Computed values

1. Fe₆InGaB (P6̄), treated as non-magnetic: DFT (LDA) calculated band gap 0.00 eV
2. vacancy-ordered double perovskite cesium hafnium bromide (Fm3̄m): DD-PBE0 calculated band gap 5.68 eV
3. Sc₄CP₂ (I4/mmm): r2SCAN+SOC calculated band gap 0.00 eV
4. ZrGaAl₂ (P4/mmm): HSEsol+SOC calculated band gap 0.00 eV
5. ZrTi₂PtSi₄ (Pm), +1.6% biaxial strain parallel to (001), zero out-of-plane strain: AM05 calculated band gap 0.00 eV
6. La3PbB (Pm-3m): DFT-r2SCAN calculated band gap 0.00 eV
7. 6R-tantalum diselenide (R3m), -0.5% biaxial strain parallel to (0001): r2SCAN+rVV10 calculated band gap 0.00 eV; vs experimental value: unstrained TaSe2 (phase not stated): band gap 0 eV (a metal, no gap)
8. La2Bi2In2O (I4/mmm): DFT-r2SCAN calculated band gap 0.00 eV
9. Ba₂ZnO₃ (Immm): DFT-HSE06 calculated band gap 2.18 eV
10. CdGa4As4Se (R3m), +3% uniaxial strain along [11-20], other dimensions held: DFT-HSE06 calculated band gap 0.89 eV
11. As₄N₆O (Pnnm): DFT-HSE06 calculated band gap 3.99 eV
12. Hf₃ScAs₂ (P4̄m2): DFT-HSE06 calculated band gap 0.00 eV
13. SrRu₂SiP (I4mm): DFT-HSE06 calculated band gap 0.00 eV
14. double perovskite strontium iron niobate (I4/m): PBEsol+DMFT (remark: not the ground state) calculated band gap 2.48 eV; vs experimental value: Sr2FeNbO6 (cubic double perovskite, Fm-3m): band gap 2.06 eV
15. SrY₂F₈ (P4/mmm): DD-r2SCANH calculated band gap 12.08 eV
16. IrIn6O12 (R-3), +0.5% uniaxial strain along [0001]: N12 calculated band gap 0.00 eV
17. Sc₈Si (I4/mmm): DFT-HSE06 calculated band gap 0.00 eV
18. cubic spinel zinc gallate: RS-DDH calculated band gap 4.94 eV
19. scheelite-type NaO4I (I41/a), -1% biaxial strain in the (001) plane: HSE06@PBE calculated band gap 3.93 eV
20. Li₂CuSbS₄ (Pc): DFT-HSE06 calculated band gap 2.15 eV
21. Co₃NP (Cmcm): BLYP calculated band gap 0.00 eV
22. Mg₂PdO₃ (Immm): PBEsol+DMFT calculated band gap 1.18 eV
23. In₂Al₂STe₃ (P3m1), -1% biaxial strain parallel to (0001): HSE06+D3 calculated band gap 1.38 eV
24. Ir₄Pt₅ (I4/mmm), using the Co₄Pt₅ cell parameters: DFT-PBEsol calculated band gap 0.00 eV